cubic NaBH₄ (sodium borohydride) (F4̄3m) was studied in r2SCAN meta-GGA, where its atomic volume equals 10.2 A^3/atom.
orthorhombic CaMgZrO₄ (Pmc2₁) was studied in r2SCAN meta-GGA, where its magnetic moment per atom equals 0.00 μ_B/atom.
Within r2SCAN meta-GGA, tetragonal GdRuSiH (P4/nmm) is found to have a modulus of elasticity in shear of 69 GPa and a Young's modulus of elasticity of 168 GPa.
cubic LiCo₂Ga (Fm3̄m) was studied in DFT (PBE), where its B0 equals 132 GPa.